[PBE] SnGe (space group #25), -2% uniaxial deformation along [010]: lattice constant a = 4.392 Å, lattice constant b = 4.303 Å, lattice constant c = 12.54 Å, density = 5.365 g/cm³, mean distance to the nearest neighbour = 2.647 Å, shortest distance from Sn to its first shell of neighbours = 2.668 Å
[r2SCAN] gamma-Si3N4 (space group Fd-3m): lattice constant a = 7.730 Å, density = 4.034 g/cm³, mean distance to the nearest neighbour = 1.803 Å [experiment: a = 7.8 Å (γ, powder, X-ray diffraction), density 3.93 g/cm³ (cubic spinel, approximate, high-pressure phase metastable at ambient pressure)]
[PBE] Ba2TiPbO6 (space group P4/mmm): lattice constant a = 4.206 Å, lattice constant c = 8.362 Å, density = 7.025 g/cm³, mean distance to the nearest neighbour = 2.207 Å
[r2SCAN] molybdenum, under an applied pressure of 1.5 GPa: lattice constant a = 3.148 Å, density = 10.22 g/cm³, mean distance to the nearest neighbour = 2.726 Å, shortest distance from Mo to its first shell of neighbours = 2.726 Å, longest distance from Mo to its first shell of neighbours = 2.726 Å, change in volume = -0.540 % [experiment: Mo (bc cubic, Im-3m) at ambient pressure: density 10.2 g/cm³ (293 K); Mo (bcc, Im-3m) at ambient pressure: a = 3.147 Å (powder, 298 K, filings annealed 1000 C for 3 h)]
[PBEsol] WTiO4 (space group #65), -1% uniaxial deformation along [001]: lattice constant a = 6.650 Å, lattice constant b = 6.881 Å, lattice constant c = 2.812 Å, density = 7.632 g/cm³, mean distance to the nearest neighbour = 1.971 Å, shortest distance from Ti to its first shell of neighbours = 1.962 Å
[PBEsol] 4H-silicon carbide (space group #186), +2% uniaxial deformation along [11-20]: lattice constant a = 3.089 Å, lattice constant c = 10.08 Å, density = 3.161 g/cm³, mean distance to the nearest neighbour = 1.890 Å, shortest distance from Si to its first shell of neighbours = 1.889 Å, longest distance from Si to its first shell of neighbours = 1.905 Å [experiment: unstrained SiC (4H, P63mc): a = 3.07, c = 10.1 Å (300 K), density 3.2 g/cm³]
[PBEsol] Mg3ZnS3Se (space group #25), -1% isotropic strain within the (001) plane: lattice constant a = 3.942 Å, lattice constant b = 7.957 Å, lattice constant c = 5.693 Å, density = 2.914 g/cm³, mean distance to the nearest neighbour = 2.404 Å, shortest distance from S to its first shell of neighbours = 2.340 Å
[PBEsol] ZrTiSi2 (space group #26), +1.2% isotropic strain within the (001) plane: lattice constant a = 3.745 Å, lattice constant b = 5.200 Å, lattice constant c = 6.673 Å, density = 4.990 g/cm³, mean distance to the nearest neighbour = 2.546 Å, shortest distance from Si to its first shell of neighbours = 2.440 Å
[PBEsol] MgCdSn2P4 (space group #82), +2% isotropic strain within the (001) plane: lattice constant a = 6.007 Å, lattice constant c = 11.22 Å, density = 4.086 g/cm³, mean distance to the nearest neighbour = 2.534 Å, shortest distance from Cd to its first shell of neighbours = 2.578 Å, longest distance from Cd to its first shell of neighbours = 2.578 Å
[PBEsol] rock-salt ScP (space group Fm-3m): lattice constant a = 5.251 Å, density = 3.483 g/cm³, mean distance to the nearest neighbour = 2.626 Å, shortest distance from P to its first shell of neighbours = 2.626 Å, longest distance from P to its first shell of neighbours = 2.626 Å [experiment: a = 5.313 Å (NaCl type, powder), density 3.365 g/cm³ (NaCl type, powder, x-ray density)]
[PBEsol] TiCo (space group #221): lattice constant a = 2.936 Å, density = 7.010 g/cm³, mean distance to the nearest neighbour = 2.542 Å, shortest distance from Ti to its first shell of neighbours = 2.542 Å, longest distance from Ti to its first shell of neighbours = 2.542 Å [experiment: a = 2.99 Å (A2, probably ordered as B2 type)]
[PBEsol] VMo4Si10 (space group I4/mmm), at 2.5 GPa: lattice constant a = 3.160 Å, lattice constant c = 38.93 Å, density = 6.115 g/cm³, mean distance to the nearest neighbour = 2.556 Å, shortest distance from V to its first shell of neighbours = 2.542 Å, longest distance from V to its first shell of neighbours = 2.552 Å
[LDA] TiNiCu (space group #107): lattice constant a = 3.063 Å, lattice constant c = 7.722 Å, density = 7.800 g/cm³, mean distance to the nearest neighbour = 2.493 Å, shortest distance from Cu to its first shell of neighbours = 2.509 Å, longest distance from Cu to its first shell of neighbours = 2.572 Å
[PBEsol] SrSiSb (space group #146): lattice constant a = 10.30 Å, lattice constant c = 11.40 Å, density = 4.521 g/cm³, mean distance to the nearest neighbour = 2.760 Å, shortest distance from Sr to its first shell of neighbours = 3.110 Å, longest distance from Sr to its first shell of neighbours = 3.768 Å
[PBE+D3(BJ)] PbSi4C7 (space group #174): lattice constant a = 5.343 Å, lattice constant c = 6.545 Å, density = 4.142 g/cm³, mean distance to the nearest neighbour = 1.699 Å, shortest distance from C to its first shell of neighbours = 1.441 Å, longest distance from C to its first shell of neighbours = 1.798 Å
[PBE+D3(BJ)] Bi4Te3SSe2 (space group Pm), -3% uniaxial strain along [001]: lattice constant a = 7.397 Å, lattice constant b = 4.297 Å, lattice constant c = 9.752 Å, density = 7.785 g/cm³, mean distance to the nearest neighbour = 2.914 Å, shortest distance from Bi to its first shell of neighbours = 2.733 Å